When a sheet of As4S3Se3 (space group Cm) (1 layer) is calculated with PBE+D3(BJ), the formation enthalpy is -0.06 eV per atom.
When zinc metasilicate (space group C2/m) is calculated with LDA, the formation enthalpy is -2.40 eV per atom. Experiment gives ZnSiO3 (phase not stated) a formation enthalpy of -1232 kJ/mol (298 K).
When GeTe3S (space group Cm) is calculated with LDA (remark: doubtful: it includes the strain energy of another functional's geometry), the formation enthalpy is 0.01 eV per atom.
We ran SevenNet-0+D3(BJ) (machine-learned potential) on CsRbPtI6 (space group F-43m) and found that its formation enthalpy is -1.13 eV per atom.
We ran AM05 on GST (space group Cm) (remark: doubtful: it includes the strain energy of another functional's geometry) and found that its formation enthalpy is -0.06 eV per atom. In the lab, Ge2Sb2Te5 (layered tetradymite-like, P-3m1) shows a formation enthalpy of -96.16 kJ/mol (298 K, silver-saturated, extrapolated from 455-505 K, EMF of galvanic cells).
We ran WC on ordered GeS0.5Se0.5 (space group Pmn2_1) (remark: doubtful: it includes the strain energy of another functional's geometry) and found that its formation enthalpy is -0.27 eV per atom.
When Mg2ZnSi2GeP6 (space group Cm) is calculated with PBEsol, the formation enthalpy is -0.17 eV per atom.
When Cd3S2Se (space group P-3m1) is calculated with r2SCAN+D4 (remark: doubtful: it includes the strain energy of another functional's geometry), the formation enthalpy is -0.75 eV per atom.
We ran PET-OMat-S (machine-learned potential) on HfNb2Mo3N6 (space group P-62m) and found that its formation enthalpy is -0.84 eV per atom.
When orthorhombic ZnGeN2 (space group Pna21) is calculated with PBEsol, the formation enthalpy is -0.30 eV per atom.
We ran PET-OMat-S (machine-learned potential) on CuPt-ordered GaAlAs2 (space group R3m) and found that its formation enthalpy is -0.41 eV per atom.
We ran PBEsol on PbSn3O8 (space group Cmmm) and found that its formation enthalpy is -1.53 eV per atom.